Calculated properties

WC gives a neutral hydrogen interstitial defect (H<sub>i</sub>) in rooseveltite (bismuth orthoarsenate) (24-atom host supercell) a total spin magnetic moment of the cell of 1 μ_B and a largest local spin magnetic moment μ<sub>spin</sub> of 0.301 μ_B. vdW-DF-C09 gives an aluminum atom occupying a silicon lattice site (AlSi) in β-YDS (1 out of 6) a total spin magnetic moment of the cell of 0.999 μ_B and a largest local spin magnetic moment μ<sub>spin</sub> of 0.376 μ_B. PBE predicts that a copper atom occupying a zinc lattice site (CuZn) in ilmenite zinc tin trioxide (with 25% copper) has a total spin magnetic moment of the cell of 1.001 μ_B and a largest local spin magnetic moment μ<sub>spin</sub> of 0.621 μ_B. vdW-DF-cx predicts that Bi substituting for Si (site 4 of 5) in Ge7Si5 (P3m1) (1 in 15) (remark: doubtful) has a total spin magnetic moment of the cell of 0.000 μ_B and a largest local spin magnetic moment μ<sub>spin</sub> of 0.000 μ_B. PBE gives a zinc atom occupying an indium lattice site (ZnIn) (site 2 of 2) in c-indium sesquioxide (1 out of 16) a total spin magnetic moment of the cell of 0.999 μ_B and a largest local spin magnetic moment μ<sub>spin</sub> of 0.083 μ_B. PBEsol gives an aluminum atom occupying a silicon lattice site (AlSi) in 2H-carborundum (5.56% Al doping, -0.5% biaxial strain in the (0001) plane) (remark: doubtful) a total spin magnetic moment of the cell of 0.309 μ_B and a largest local spin magnetic moment μ<sub>spin</sub> of 0.022 μ_B. PBEsol predicts that a neutral oxygen vacancy (Vac<sub>O</sub>) (1-fold site) in α-VSO<sub>5</sub> (28-atom host supercell) has a total spin magnetic moment of the cell of 6 μ_B. r²SCAN gives a nitrogen atom occupying an oxygen lattice site (NO) (2-fold site) in Al<sub>2</sub>H<sub>3</sub>P<sub>3</sub>O<sub>9</sub> (P6<sub>3</sub>/m) (1 out of 18) a total spin magnetic moment of the cell of 1 μ_B and a largest local spin magnetic moment μ<sub>spin</sub> of 0.505 μ_B. r²SCAN gives a neutral Na-on-Ni antisite in Na2NiO2 (Immm) (35-atom cell) a total spin magnetic moment of the cell of 1 μ_B and a largest local spin magnetic moment μ<sub>spin</sub> of 0.207 μ_B. TPSS predicts that O substituting for N in wurtzite AlN (P63mc) (25% O) (remark: doubtful: the moment doesn't fit the electron count, so bands are partly filled on this k-mesh) has a total spin magnetic moment of the cell of 0.697 μ_B and a largest local spin magnetic moment μ<sub>spin</sub> of 0.101 μ_B. PBE+D3(BJ) gives an iron atom occupying a gallium lattice site (FeGa) (next to 1 Ga, 2 Se and 1 Te) in Ga<sub>3</sub>Te<sub>2</sub>Se (C2/m) (1 out of 18) (remark: doubtful: the moment doesn't fit the electron count, so bands are partly filled on this k-mesh) a total spin magnetic moment of the cell of 3.25 μ_B and a largest local spin magnetic moment μ<sub>spin</sub> of 2.797 μ_B. PBEsol predicts that a cobalt atom occupying a copper lattice site (CoCu) in NiCu (P-6m2) (with 12.5% cobalt) (remark: doubtful) has a total spin magnetic moment of the cell of 4.362 μ_B. r²SCAN predicts that Cl substituting for O (site 4 of 4) in LuScSi2O7 (C2) (1 in 21) has a total spin magnetic moment of the cell of 1 μ_B and a largest local spin magnetic moment μ<sub>spin</sub> of 0.447 μ_B. PBEsol gives an oxygen atom occupying a nitrogen lattice site (ON) (site 4 of 8) in ordered Ge<sub>1.5</sub>Si<sub>1.5</sub>N<sub>4</sub> (Pm) (with 12.5% oxygen) a total spin magnetic moment of the cell of 0.999 μ_B and a largest local spin magnetic moment μ<sub>spin</sub> of 0.317 μ_B. PBE gives a neutral barium vacancy (VBa) in barium metastannate (Cmmm) (-1.2% biaxial strain in the (110) plane, 30-atom supercell) (remark: doubtful: the moment doesn't fit the electron count, so bands are partly filled on this k-mesh) a total spin magnetic moment of the cell of 1.34 μ_B and a largest local spin magnetic moment μ<sub>spin</sub> of 0.096 μ_B. PBEsol gives a nitrogen atom occupying an oxygen lattice site (NO) in cubic perovskite potassium tantalum oxide (with 16.7% nitrogen) a total spin magnetic moment of the cell of 1 μ_B and a largest local spin magnetic moment μ<sub>spin</sub> of 0.557 μ_B. PBE gives a bromine atom occupying a tellurium lattice site (BrTe) (6-fold site) in a sheet of antimony tritelluride (with 8.33% bromine) (remark: doubtful: the moment doesn't fit the electron count, so bands are partly filled on this k-mesh) a total spin magnetic moment of the cell of 0.541 μ_B and a largest local spin magnetic moment μ<sub>spin</sub> of 0.022 μ_B. r²SCAN predicts that Mn substituting for Li in LiHS (Pmc21) (12.5% Mn) has a total spin magnetic moment of the cell of 4 μ_B and a largest local spin magnetic moment μ<sub>spin</sub> of 3.886 μ_B. SCAN predicts that a nitrogen atom occupying an oxygen lattice site (NO) (site 2 of 3) in HfSi<sub>3</sub>O<sub>8</sub> (C2/m) (with 12.5% nitrogen) has a total spin magnetic moment of the cell of 1 μ_B and a largest local spin magnetic moment μ<sub>spin</sub> of 0.305 μ_B. PBE+D3(BJ) gives a neutral gallium vacancy (VGa) (site 3 of 4) in Ga<sub>4</sub>TeSe<sub>2</sub>S (P3m1) (32-atom host supercell) (remark: doubtful) a total spin magnetic moment of the cell of 0.333 μ_B and a largest local spin magnetic moment μ<sub>spin</sub> of 0.056 μ_B. r²SCAN predicts that a neutral fluorine vacancy (VF) in CsBe<sub>2</sub>BO<sub>3</sub>F<sub>2</sub> (R32) (36-atom host supercell) has a total spin magnetic moment of the cell of 1 μ_B and a largest local spin magnetic moment μ<sub>spin</sub> of 0.142 μ_B. SCAN gives a neutral molybdenum-on-tellurium antisite (MoTe) (next to 3 W) in WMoSe<sub>3</sub>Te (P3m1) (36-atom host supercell) a total spin magnetic moment of the cell of 2 μ_B and a largest local spin magnetic moment μ<sub>spin</sub> of 1.297 μ_B. PBE gives a neutral Ti interstitial in K2TiF6 (P-3) (27-atom cell) a total spin magnetic moment of the cell of 2 μ_B and a largest local spin magnetic moment μ<sub>spin</sub> of 0.506 μ_B. SCAN predicts that Zr substituting for Ta in TaVO5 (Pnma) (1 in 4) (remark: doubtful) has a total spin magnetic moment of the cell of 1 μ_B.